{"formula": "monoclinic Au2 Pt2 Zn3", "sg": "C2/m", "xc": "DFT-r2SCAN", "average Pt Bader charge [e]": -0.57, "average Au Bader charge [e]": -0.41, "average Zn Bader charge [e]": 0.66}
{"formula": "tetragonal Al2 P1 Sb1", "sg": "P4̄m2", "xc": "r2SCAN+rVV10", "average Al Bader charge [e]": 2.02, "average Sb Bader charge [e]": -1.89, "average P Bader charge [e]": -2.14}